Calculated properties

PBEsol+DMFT predicts that Cd substituting for Si in C40 CrSi2 in P6222 (4.17% Cd) has a largest screened d-shell local moment in the paramagnetic phase of 0.332 μB and a largest instantaneous d-electron local moment of 1.891 μB. PBEsol+DMFT gives PdPtSi in P4/nmm a largest screened d-shell local moment in the paramagnetic phase of 0.009 μB, a largest instantaneous d-electron local moment of 0.714 μB and a m*/m_band of 1.013.